Relaxed structures from a DFT study of N on O's site near the interface of amorphous HfO2 on amorphous InGaZn4O7

They can include metastable forms and reference structures, such as a clean host or a free molecule. Learned potentials proposed many of the starting structures, and made any amorphous part.

A periodic cell (Ga22Hf80In22NO313Zn88, charge -1), relaxed in HSE06:
526
Lattice="11 11 0 -11 11 0 0 0 26.5684" pbc="T T T"
O -6.594 8.62 0.095
N 4.469 8.571 0.269
O -0.071 7.112 0.542
O -0.046 18.113 0.543
O 2.962 17.481 0.632
O 2.907 6.403 0.67
O 6.923 8.981 0.832
In 1.502 13.514 0.843
In 1.464 2.512 0.852
O -4.208 8.977 0.886
O -1.272 9.503 0.875
O -1.255 20.505 0.877
Zn -3.65 7.108 1.095
Zn 0.18 10.792 1.063
Zn -3.656 18.083 1.073
Zn 0.182 21.784 1.051
O -4.818 5.553 1.304
O -4.84 16.543 1.319
Zn -8.13 8.381 1.377
Zn 2.886 8.419 1.412
Zn -5.078 12.792 1.404
Zn 5.91 12.809 1.402
O 1.222 4.455 1.482
O -9.12 9.97 1.508
In -2.997 10.514 1.546
O -5.834 10.982 1.491
O 5.191 11.011 1.546
O 1.313 15.48 1.46
O 1.826 9.972 1.629
In 8.008 10.544 1.566
Zn 4.421 17.005 1.937
O -0.127 1.572 2.03
Zn 4.414 6.086 1.969
O -0.115 12.602 2.016
Zn -0.82 7.925 2.179
Zn -7.665 11.078 2.166
Zn 3.342 11.061 2.188
Zn -0.825 18.928 2.174
Zn 5.512 9.065 2.274
O -3.161 12.428 2.268
O 7.828 12.444 2.326
Zn -5.442 9.181 2.46
O -8.368 12.875 2.474
O 2.64 12.879 2.472
O -5.572 14.192 2.613
O 5.389 14.261 2.561
O -2.099 4.121 2.697
Zn -4.078 4.372 2.697
O -2.105 15.117 2.683
Zn -4.089 15.373 2.7
Ga -1.68 2.364 2.779
O -2.564 7.238 2.779
O -6.734 7.827 2.809
Ga -1.684 13.361 2.754
O -2.554 18.208 2.764
O 4.24 7.796 2.966
Zn 1.49 5.172 3.207
Zn 1.491 16.171 3.215
O 7.034 9.897 3.511
O 3.46 5.405 3.63
O -3.941 9.962 3.562
O 3.466 16.457 3.622
Zn 0.998 1.844 3.725
O 0.117 6.497 3.673
Zn 1.004 12.841 3.716
In -7.254 14.218 3.731
In 3.75 14.211 3.737
O 0.126 17.491 3.674
O -0.75 9.159 3.931
O -0.724 20.155 3.92
O -7.002 10.56 4.01
In -1.949 5.698 4.126
O 3.942 10.641 4.062
In -1.948 16.683 4.12
Zn 8.181 8.609 4.346
Zn 5.781 11.142 4.344
O 1.733 3.521 4.448
Zn -2.792 8.647 4.391
Zn -5.211 11.224 4.399
O 1.742 14.532 4.44
O -1.025 1.873 4.512
O -1.042 12.877 4.494
Ga 3.704 18.128 4.496
O -3.909 4.883 4.623
Ga 3.636 7.042 4.623
O 2.182 8.333 4.649
O -3.907 15.868 4.629
O 2.215 19.334 4.62
Zn -0.864 10.938 4.723
Zn 10.13 10.927 4.714
Ga 0.394 7.942 4.786
Ga 0.416 18.936 4.781
O -5.993 13.066 5.05
O 5.032 13.085 5.028
O -9.709 11.302 5.105
O 1.251 11.3 5.111
Ga -8.252 10.034 5.181
Ga 2.715 10.024 5.191
Zn -4.645 14.36 5.493
Zn 6.367 14.37 5.493
O -2.724 7.189 5.67
O -5.939 7.411 5.683
O -2.725 18.184 5.656
O 5.027 7.35 5.788
Zn 1.044 4.67 5.918
O -0.96 4.953 5.868
Zn 1.021 15.652 5.931
O -0.977 15.942 5.866
Zn -1.432 3.053 6.103
Zn -4.479 6.148 6.082
O -2.084 10.444 6.138
O 8.914 10.456 6.131
Zn -1.446 14.045 6.093
Zn -4.469 17.134 6.09
O 2.361 6.067 6.312
O 6.016 10.842 6.364
O -4.975 10.858 6.388
O 2.28 17.027 6.416
O 0.066 7.924 6.589
O 0.058 18.934 6.576
Ga 1.194 1.343 6.658
Ga 1.183 12.332 6.666
Zn 4.668 12.294 6.74
O 7.767 13.433 6.75
Zn -5.642 8.996 6.77
Zn 5.362 8.983 6.768
Zn -6.328 12.302 6.783
O -3.236 13.425 6.755
O 0.456 2.978 6.939
O 3.296 9.508 6.906
O -7.66 9.563 6.889
Ga 7.674 11.521 6.944
O 0.441 13.964 6.941
O -5.637 15.497 6.906
O 5.363 15.533 6.901
Ga -3.312 11.517 6.962
In -1.54 6.56 7.325
In -1.543 17.563 7.314
Zn -0.824 9.559 7.371
O 2.856 12.13 7.412
O -8.146 12.158 7.434
Zn -0.831 20.568 7.36
Zn 3.72 5.308 7.499
Zn 3.694 16.277 7.504
Zn 1.987 7.645 7.563
Zn 1.917 18.567 7.628
O 0.163 0.26 7.735
O 0.153 11.257 7.748
O -3.363 5.529 8.003
O -3.368 16.535 7.998
O -4.661 8.345 8.373
O 6.35 8.353 8.381
In -4.412 14.66 8.43
In 6.582 14.662 8.424
Ga -8.333 10.451 8.475
Ga 2.662 10.451 8.483
O -5.747 13.021 8.515
O 5.247 13.019 8.484
Zn 0.65 3.89 8.728
O -0.325 5.57 8.741
Zn 0.647 14.889 8.727
O -0.321 16.578 8.736
O -1.612 8.388 8.761
O -3.295 11.26 8.769
O 7.696 11.265 8.753
O -1.604 19.393 8.755
O 2.613 4.147 8.919
O 3.509 6.891 8.873
O 1.484 9.06 8.872
O 2.61 15.128 8.936
O 3.508 17.881 8.894
O 1.491 20.053 8.857
Zn 3.336 13.342 9.21
Zn -7.673 13.353 9.213
Ga 0.262 0.916 9.458
Zn -6.371 8.353 9.486
Zn 4.636 8.357 9.486
Ga 0.261 11.917 9.468
In -4.263 6.461 9.618
O -6.803 10.249 9.612
O 4.199 10.252 9.609
Zn -5.257 11.534 9.628
Zn 5.746 11.537 9.609
In -4.26 17.466 9.619
O -0.296 2.585 9.82
In -3.3 9.342 9.813
In 7.708 9.348 9.806
O 2.06 11.767 9.847
O -0.302 13.586 9.823
O -8.944 11.755 9.851
O -5.639 15.902 10.043
O 5.365 15.893 10.045
In -0.067 8.934 10.29
In -0.061 19.939 10.287
O -0.868 10.868 10.407
O 10.126 10.87 10.393
Zn -2.744 12.355 10.445
Zn 8.259 12.354 10.435
O -3.629 14.126 10.409
O 7.372 14.122 10.402
In 3.313 5.509 10.463
Ga -0.73 5.923 10.469
In 3.32 16.495 10.472
Ga -0.729 16.926 10.466
O -2.575 6.12 10.888
O -4.935 7.985 10.872
O 6.064 7.987 10.876
O -2.573 17.122 10.885
O -6.924 13.094 11.048
O 4.088 13.087 11.046
O 0.503 7.128 11.091
O -4.094 10.983 11.104
O 6.908 10.985 11.093
O 0.51 18.13 11.08
Zn 5.579 14.345 11.371
Zn -5.43 14.354 11.368
O -2.072 8.867 11.495
In -7.668 10.98 11.541
In 3.339 10.982 11.54
O -2.068 19.867 11.491
Zn -2.579 4.269 11.636
Zn -2.578 15.273 11.641
O -0.581 4.556 11.716
O -0.58 15.56 11.715
Zn -0.237 2.629 11.777
Zn -0.237 13.632 11.78
O -9.401 9.805 11.941
O 1.606 9.815 11.947
O 2.301 4.611 12.083
O 3.707 6.923 12.068
O 2.3 15.604 12.089
O 3.711 17.911 12.085
Zn 2.051 7.963 12.174
Zn 9.422 10.617 12.244
Zn 2.052 18.954 12.172
Zn -1.578 10.617 12.251
O -1.921 12.601 12.301
O 9.079 12.599 12.297
Zn -8.255 13.677 12.398
Zn 2.752 13.673 12.401
Zn -2.699 7.387 12.555
Ga -5.836 7.951 12.584
Ga 5.163 7.952 12.585
O -6.286 9.738 12.591
O 4.717 9.743 12.595
Zn -2.701 18.391 12.554
Zn 6.374 10.789 12.944
O 1.022 1.835 12.972
Zn -4.631 10.788 12.953
O 1.023 12.839 12.973
Zn 0.545 5.463 13.078
Zn 0.546 16.458 13.081
O -5.858 15.018 13.173
O 5.144 15.018 13.172
O -4.457 7.035 13.433
O 6.542 7.033 13.431
O -7.275 11.938 13.46
O 3.722 11.945 13.459
O -2.825 4.103 13.559
Zn 3.475 5.108 13.634
O -2.824 15.103 13.563
Zn 3.478 16.113 13.633
Zn -9.954 10.862 13.696
Zn 1.051 10.863 13.698
O 1.394 7.127 13.786
O -4.461 12.624 13.789
O 6.539 12.623 13.783
O 1.389 18.125 13.785
O -1.445 6.66 13.887
O -0.797 9.973 13.887
Ga -2.732 13.276 13.871
Ga 8.267 13.276 13.867
O -1.45 17.661 13.888
O -0.799 20.974 13.883
Zn -4.512 5.09 13.984
Zn -4.514 16.09 13.984
Zn -0.254 8.123 14.348
O -3.829 9.598 14.292
O 7.17 9.597 14.286
Zn -0.258 19.124 14.346
O 2.949 3.199 14.398
O 2.951 14.203 14.404
O -0.076 4.269 14.637
Zn -6.928 10.266 14.616
Zn 4.073 10.267 14.613
O -0.077 15.269 14.64
O -6.486 8.21 14.731
O 4.515 8.206 14.726
Hf -6.197 13.241 14.681
Hf 4.804 13.243 14.681
O -8.818 9.727 14.899
O 2.185 9.726 14.903
Hf 1.129 2.692 14.983
Hf 1.131 13.692 14.982
O -1.696 12.532 15.19
O 9.303 12.533 15.187
Hf -1.722 5.261 15.356
O 3.098 5.757 15.447
Hf 2.579 7.716 15.434
Hf -2.254 10.328 15.387
Hf 8.741 10.331 15.381
Hf -1.725 16.262 15.357
O 3.098 16.762 15.446
Hf 2.575 18.72 15.431
Hf -4.489 7.854 15.535
Hf 6.506 7.851 15.536
O -3.732 5.9 15.617
O -10.027 11.857 15.592
O 0.976 11.858 15.595
O -3.735 16.899 15.619
O -6.232 11.698 16.022
O 4.767 11.697 16.018
O -5.906 14.773 16.039
O 5.096 14.776 16.039
O -2.524 8.35 16.116
O -2.528 19.351 16.113
O -2.811 3.765 16.232
O 0.648 7.945 16.167
O -2.811 14.764 16.234
O 0.643 18.95 16.167
O 7.531 11.47 16.543
O -0.746 9.996 16.63
O -3.465 11.467 16.551
O -0.754 21.001 16.626
O 1.821 3.312 16.802
O 1.819 14.316 16.804
Hf -9.696 10.281 16.869
Hf 1.31 10.28 16.872
O -5.613 6.581 17.015
O 5.384 6.579 17.017
O -5.126 9.112 17.011
O 5.872 9.11 17.01
Hf 3.376 4.628 17.13
O -1.179 6.031 17.131
Hf 3.375 15.632 17.127
O -1.182 17.034 17.134
O -8.1 8.775 17.196
O 2.902 8.775 17.196
Hf -2.275 13.074 17.232
Hf 8.723 13.073 17.23
Hf -4.407 4.719 17.376
Hf -4.41 15.715 17.378
Hf -0.894 8.037 17.48
Hf -0.906 19.042 17.474
Hf -5.154 11.08 17.672
Hf 5.844 11.078 17.667
O -0.757 3.513 18.048
O -9.068 11.707 18.074
O 1.936 11.709 18.076
O -0.76 14.514 18.057
Hf -6.524 7.933 18.188
Hf 4.474 7.929 18.196
O -0.854 1.038 18.296
O 2.974 6.228 18.31
O -0.852 12.036 18.295
O -3.764 13.863 18.331
O 7.234 13.868 18.326
O 2.975 17.23 18.312
Hf 0.897 2.31 18.514
Hf 0.898 13.31 18.512
O -6.123 15.262 18.498
O 4.878 15.27 18.494
O 0.32 20.401 18.65
O -3.321 5.813 18.739
O 0.33 9.398 18.654
O -3.326 16.802 18.738
O -2.253 8.67 18.916
O -2.259 19.669 18.918
O -6.268 9.884 18.967
O 4.73 9.886 18.965
O -3.506 11.295 19.009
O 7.496 11.3 19
O 2.315 3.804 19.197
Hf -1.448 5.099 19.186
O -5.917 12.488 19.21
O 5.081 12.491 19.199
O 2.314 14.806 19.197
Hf -1.457 16.098 19.191
O 0.297 6.864 19.326
O 0.303 17.868 19.333
Hf -1.643 10.607 19.573
Hf 9.356 10.607 19.57
O -5.367 7.426 19.831
O 5.635 7.436 19.836
Hf 1.845 5.677 20.081
Hf -6.824 14.232 20.095
Hf 4.178 14.229 20.083
Hf 1.842 16.679 20.08
Hf -3.34 7.687 20.291
Hf 7.654 7.698 20.305
Hf -3.801 12.985 20.323
Hf 7.201 12.987 20.318
O -2.348 3.628 20.36
Hf 1.069 8.767 20.384
O -2.354 14.631 20.376
Hf 1.063 19.765 20.374
O 0.625 1.999 20.516
O 0.623 13 20.513
O 2.761 7.573 20.601
O -8.608 10.305 20.561
O 2.39 10.313 20.569
Hf -6.651 10.971 20.555
Hf 4.348 10.975 20.552
O 2.754 18.566 20.615
O -0.055 4.673 20.716
O -0.062 15.675 20.725
O -2.02 12.124 20.844
O 8.977 12.118 20.844
O -2.015 6.401 20.921
O -2.018 17.405 20.917
O -0.127 10.341 21.055
O -5.112 14.411 21.106
O 5.888 14.418 21.095
O -0.127 21.337 21.055
O 3.556 4.986 21.181
O -7.679 12.662 21.175
O 3.321 12.67 21.169
O 3.55 15.978 21.189
O -2.651 9.514 21.279
O 8.35 9.515 21.282
O -4.847 11.515 21.425
O 6.153 11.522 21.413
Hf -0.999 2.734 21.569
Hf -0.992 13.737 21.571
Hf -6.312 7.388 21.668
Hf 4.679 7.4 21.68
Hf -9.428 11.708 21.833
Hf 1.575 11.717 21.836
O -6.287 9.444 21.888
O 4.705 9.458 21.894
O -4.291 7.985 22.149
O -0.043 7.986 22.068
O -0.051 18.986 22.064
O 6.702 7.995 22.159
O 1.401 5.949 22.292
O 1.394 16.943 22.307
Hf -0.774 5.897 22.455
Hf -0.79 16.897 22.458
O -5.26 5.888 22.63
O 5.735 5.886 22.612
O 7.849 13.549 22.64
Hf -4.401 10.037 22.708
Hf 6.584 10.053 22.721
O -3.16 13.535 22.655
Hf -1.113 9.861 22.849
Hf -1.128 20.859 22.85
O -0.155 1.165 22.936
O -0.161 12.156 22.942
O 1.753 3.288 22.994
O -9.364 9.723 23
O 1.63 9.714 23.005
O 1.709 14.252 22.955
Hf -4.462 15.082 22.964
Hf 6.531 15.069 22.959
Hf 2.934 15.67 23.136
O -0.697 3.949 23.181
Hf 2.967 4.72 23.153
O -0.716 14.95 23.192
O -2.728 5.493 23.42
O 3.565 7.278 23.363
O -2.739 16.5 23.408
O 3.557 18.285 23.351
Hf 1.543 7.694 23.483
O -2.718 10.891 23.546
Hf 1.524 18.71 23.464
O 8.28 10.892 23.555
O -6.377 14.498 23.635
O 4.607 14.49 23.616
O -2.176 8.282 23.78
O -8.645 12.003 23.773
O 2.37 11.995 23.766
O -2.17 19.276 23.791
Hf -3.887 7.077 24.085
Hf -3.911 18.08 24.096
O -5.271 11.599 24.224
O 5.726 11.629 24.191
Hf 0.547 2.479 24.484
O -0.067 6.725 24.464
O -4.942 8.895 24.482
O 6.082 8.916 24.479
Hf 0.533 13.469 24.494
O -0.048 17.726 24.473
Hf -3.247 12.515 24.634
O -0.223 9.675 24.733
Hf 7.743 12.507 24.656
O -0.213 20.659 24.727
O 2.395 5.706 24.839
Hf -6.946 12.899 24.848
Hf 4.076 12.872 24.842
O 2.448 16.688 24.846
Zn -1.862 4.133 24.872
O 7.176 14.58 24.947
Zn -1.868 15.154 24.89
Hf -9.16 10.439 24.985
Hf 1.847 10.435 24.979
O -3.815 14.583 24.953
O -1.461 2.102 25.077
O -1.461 13.103 25.098
O -5.403 6.122 25.238
O 5.592 6.108 25.221
O 2.136 8.423 25.293
O 2.151 19.42 25.276
Hf -7.09 7.164 25.446
O 2.401 2.904 25.611
Hf 3.906 7.187 25.557
Hf -1.152 8.101 25.635
O 2.389 13.909 25.575
Hf -1.161 19.098 25.644
O -0.018 4.096 25.727
O -7.335 11.029 25.736
O -0.02 15.115 25.729
O 3.66 11.029 25.75
O -2.812 7.001 25.895
O -2.79 17.944 25.884
O 0.82 0.881 26.044
Hf -5.436 10.195 26.036
O 0.828 11.876 26.046
Hf 5.548 10.135 26.086
Zn -5.102 15.416 26.245
Zn 5.908 15.41 26.247
O -3.713 11.393 26.295
O 7.271 11.441 26.326
Hf 1.077 5.635 26.411
O -5.881 13.606 26.363
O 5.098 13.626 26.36
Hf 1.089 16.64 26.395
